Computed values

| Crystal | Symmetry | Case | Method | ΔE_f without atomic relaxation [eV] | Change in total magnetization [μ_B] |
|---|---|---|---|---|---|
| orthorhombic Co₂C (cobalt carbide) | Pnnm | neutral V_Co, cobalt chemical potential at its upper limit | r2SCAN meta-GGA | 1.39 | 0.2 |
| beta-Ta | P4₂/mnm | neutral V_Ta, Wyckoff position 8i (0.07, 0.74, 0), Ta-rich limit | r2SCAN meta-GGA | 3.85 | 0.0 |